Simulation summary

Al1 N1, Ca–Zr complex (Ca$_{Al}$–Zr$_{Al}$), charge -1, spin 1/2, about Cs symmetry, nucleus: Al with 4 N at 1.84 to 1.90 Å, 3.21 Å from the atom with the most spin, mean of 2 alike
functional: PBEsol on HSE06 geometries
remark: the isotropic part lacks core polarization
isotropic component of the aluminum-27 hyperfine interaction: 43.1 MHz
²⁷Al anisotropic hyperfine constant b (A∥ = a + 2b): 1.76 MHz